PBEsol on r2SCAN+rVV10 geometries gives a Pca2_1 HfO2 (001) slab in vacuum (6 cation layers) (polar axis c, 1×2 cell, with 2 × (OH⁻ added on the positive face and H⁺ added on the negative face), doped with 1 La for Hf and 1 interstitial H per 52 Å² cell, dopants in the outermost cation layer at the polarization's positive face) (remark: the same calculation in r2SCAN+rVV10 missed its lab check; includes a lasting rearrangement of the host) a dopant segregation energy (mid-film reference, negative when segregation is favored) of -1.564 eV per La. LDA on r2SCAN+rVV10 geometries predicts that a free-standing (-111) film of 6 cation layers cut from monoclinic (P21/c) Hf0.5Zr0.5O2 (Hf and Zr in alternate planes, bare, doped with 1 La for Hf and 1 interstitial H per 44 Å² cell, dopants in the second cation layer) (remark: the same calculation in r2SCAN+rVV10 missed its lab check) has a dopant segregation energy (mid-film reference, negative when segregation is favored) of -0.003 eV per La.